Simulation summary

[DFT (r2SCAN)] RuAl6 in Cmcm: DOS within ~0.4 eV of EF = 0.256 states/eV per atom
[DFT (LDA)] ZrCoNi5Si6 in Cmm2 (remark: doubtful: the average over energy may be far from the value at the Fermi level itself, and can even change the other way): DOS within ~0.4 eV of EF = 0.609 states/eV per atom
[hybrid DFT (HSE06)] Sn5Ge11 in Cm, In substituting for Sn (site 1 of 5), 1 in 15: DOS within ~0.4 eV of EF = 0.059 states/eV per atom
[MS-PBEl] ZnCdW2Se8 in P2: DOS within ~0.4 eV of EF = 0.388 states/eV per atom